Computed values

Task: estimate the r2SCAN+rVV10 result for ordered YAgTe$_{1.5}$S$_{0.5}$ (Cm).
Answer: principal EFG component V$_{zz}$ at the Ag site 5.11 ×10²¹ V/m², quadrupole asymmetry parameter for silver 0.27, principal EFG component V$_{zz}$ at the S site 4.62 ×10²¹ V/m², quadrupole asymmetry parameter for sulfur 0.37, magnitude of C$_{Q}$(S) 7.76 MHz and highest ν$_{NQR}$(S) 3.97 MHz

Q: What does r2SCAN+rVV10 give for VS$_{4}$I (P$\bar{1}$)?
A: The volume per atom is 24.9 Å³/atom.

Task: estimate the DFT-r2SCAN result for Mg$_{2}$Co$_{2}$Si (P4/mbm).
Answer: bulk resistivity times mean free path along the axis where the product is largest 46.1 ×10⁻¹⁶ Ω m²

Q: What does r2SCAN+rVV10 give for RbTlThCl6 (P-31c)?
A: The Bader volume averaged over Rb sites is 29.0 Å³, the Bader volume averaged over Tl sites is 33.5 Å³, the Bader volume averaged over Th sites is 20.1 Å³ and the Bader volume averaged over Cl sites is 36.0 Å³.

Task: estimate the r2SCAN+rVV10 result for WMoTe3Se (P-6m2).
Answer: B/G 1.32, longitudinal wave velocity 3.19 km s⁻¹, shear sound velocity 1.96 km s⁻¹, v$_{m}$ 2.16 km s⁻¹, Debye temperature (Θ$_{D}$) 222 K and κ$_{L}$,min 0.47 W/mK

Task: estimate the DFT-r2SCAN result for Ti$_{3}$O (P$\bar{3}$1c).
Answer: density of states at the Fermi energy 0.53 per eV per atom

Task: estimate the DFT-r2SCAN result for Y$_{3}$PdPt$_{2}$In$_{2}$Sn (Amm2).
Answer: nearest-neighbour Pd–Sn distance 2.73 Å, nearest-neighbour Pd–In distance 2.77 Å, nearest-neighbour Pt–Sn distance 2.87 Å and nearest-neighbour Y–Pt distance 2.99 Å

Task: estimate the DFT-HSE06 result for ordered Rb$_{1.5}$Li$_{1.5}$Sb (R$\bar{3}$m).
Answer: computed bandgap energy 1.63 eV

Q: What does DFT-r2SCAN give for HoReB$_{4}$ (Pbam)?
A: The shortest B–B distance is 1.74 Å, the nearest-neighbour Re–B distance is 2.31 Å and the nearest-neighbour Ho–B distance is 2.65 Å.

Task: estimate the r2SCAN+U+rVV10 result for CdI2-type cobalt(II) bromide.
Answer: mean Co spin moment together with the spin it induces in its surroundings 3 μ_B

Task: estimate the r2SCAN+rVV10 result for Rb$_{2}$Pd$_{4}$U$_{6}$Se$_{17}$ (P4/mnc).
Answer: average Rb Bader charge 0.82 e, average Pd Bader charge 0.07 e, average U Bader charge 1.96 e and average Se Bader charge -0.81 e

Q: What does DFT-r2SCAN give for LiPaCSe (R$\bar{3}$m)?
A: The conduction-band effective mass is 1.30 mₑ.

Q: What does DFT-r2SCAN give for iridium-193 Mössbauer spectra of Sc$_{3}$Ir$_{4}$P$_{4}$ (Immm)?
A: The Ir isomer shift relative to Ir metal is -0.69 mm/s.

Q: What does r2SCAN+rVV10 give for La$_{6}$As$_{3}$Te$_{2}$Se (C2/m)?
A: The interband ε$_{2}$ at 0.5 eV is 11, the interband ε$_{2}$ at 0.75 eV is 5.5, the interband ε$_{2}$ at 1 eV is 2.1, the interband ε$_{2}$ at 1.25 eV is 1.0, the interband ε$_{2}$ at 1.5 eV is 0.67 and the interband ε$_{2}$ at 2 eV is 1.5.

Q: What does DFT-r2SCAN give for Zr$_{2}$Ti$_{3}$Si$_{4}$ (P2$_{1}$/c)?
A: The interband ε$_{2}$ at 3 eV is 13 and the interband ε$_{2}$ at 5 eV is 10.

Task: estimate the DFT-r2SCAN result for Ti$_{13}$Se$_{24}$ (P$\bar{1}$).
Answer: density of states at the Fermi energy 0.41 per eV per atom

Task: estimate the DFT-r2SCAN result for Pb4MnSb6S14 (P21/c).
Answer: 6s-projected electron count per Pb site in the occupied bands 2.0, lead 6s band centre (filled states only, valence band top at zero) -7.34 eV, 6p-projected electron count per Pb site in the occupied bands 1.5, 3d-projected electron count per Mn site in the occupied bands 5.3, manganese 3d band centre (filled states only, valence band top at zero) -2.73 eV and 5s-projected electron count per Sb site in the occupied bands 1.8

Q: What does r2SCAN+U give for NaMgPuCl$_{6}$ (P$\bar{3}$1c)?
A: The magnetic moment is 0.56 μ_B/atom.

Task: estimate the DFT-r2SCAN result for LiLa2ReO6 (P21/c).
Answer: average Li Bader charge 0.91 e, average La Bader charge 2.16 e, average Re Bader charge 2.48 e and average O Bader charge -1.28 e

Q: What does DFT-HSE06 give for C13H8AuN3S2 (C2)?
A: The computed bandgap energy is 3.09 eV.

Task: estimate the DFT-r2SCAN result for NbPd2Al3 (P4/mmm).
Answer: nearest-neighbour Pd–Al distance 2.62 Å and nearest-neighbour Nb–Al distance 2.87 Å

Task: estimate the r2SCAN+U result for FeNb3(PO4)6 (R3).
Answer: elastic stiffness constant C$_{15}$ -1.8 GPa

Task: estimate the DFT-r2SCAN result for SrAlSn$_{3}$ (I4mm).
Answer: density of states at the Fermi energy 0.32 per eV per atom

Q: What does DFT-r2SCAN give for La2NiRh4Sb3 (P-4m2)?
A: The magnitude of C$_{Q}$(Ni) is 8.62 MHz and the highest ν$_{NQR}$(Ni) is 4.31 MHz.

Task: estimate the DFT-r2SCAN result for Y$_{2}$InC (P6$_{3}$/mmc).
Answer: density of states at the Fermi energy 0.61 per eV per atom

Q: What does r2SCAN+rVV10 give for CsCuUS$_{4}$ (P2$_{1}$/m)?
A: The Bader volume averaged over Cs sites is 35.2 Å³, the Bader volume averaged over Cu sites is 12.2 Å³, the Bader volume averaged over U sites is 18.0 Å³ and the Bader volume averaged over S sites is 25.5 Å³.

Task: estimate the DFT-r2SCAN result for Ti$_{5}$Al$_{2}$C$_{3}$ MAX phase.
Answer: average Ti Bader charge 1.52 e, average Al Bader charge -0.82 e and average C Bader charge -1.99 e

Task: estimate the DFT-r2SCAN result for Bi$_{3}$ScTi$_{3}$O$_{12}$ (Pc).
Answer: valence-band separation E$_{v1}$ − E$_{v2}$ 0.09 eV

Q: What does DFT-r2SCAN give for lautite (CuAsS)?
A: The density of states at the Fermi energy is 0.016 per eV per atom.

Task: estimate the DFT-r2SCAN result for Sc3Mn3Al7Si5 (P63/mmc).
Answer: interband ε$_{2}$ at 0.5 eV 32, interband ε$_{2}$ at 0.75 eV 38, interband ε$_{2}$ at 1 eV 47, interband ε$_{2}$ at 1.25 eV 37, interband ε$_{2}$ at 1.5 eV 29 and interband ε$_{2}$ at 2 eV 24

Task: estimate the DFT-r2SCAN result for Y$_{6}$CAs$_{2}$ (P2$_{1}$/c).
Answer: elastic stiffness constant C$_{44}$ 59.5 GPa, elastic stiffness constant C$_{55}$ 37.7 GPa, elastic stiffness constant C$_{66}$ 46.0 GPa, elastic stiffness constant C$_{15}$ -6.6 GPa, elastic stiffness constant C$_{25}$ 3.3 GPa and elastic stiffness constant C$_{35}$ -8.9 GPa

Q: What does DFT-r2SCAN give for LaCu$_{4}$Sb$_{3}$ (P4/mmm)?
A: The 5d-projected electron count per La site in the occupied bands is 2.2, the centre of gravity of the occupied La 5d states with respect to the Fermi energy is -2.96 eV, the 4f-projected electron count per La site in the occupied bands is 0.2, the centre of gravity of the occupied La 4f states with respect to the Fermi energy is -1.55 eV, the 3d-projected electron count per Cu site in the occupied bands is 9.8 and the centre of gravity of the occupied Cu 3d states with respect to the Fermi energy is -3.46 eV.